| formula | space group | functional | σ_abs/V for a small spherical nanoparticle in water at λ = 400–700 nm [μm²/μm³] | σ_abs/V for a small spherical nanoparticle in water at λ = 700–1350 nm [μm²/μm³] |
|---|---|---|---|---|
| IrZn6 | Cmmm | r2SCAN | 15 | 6.3 |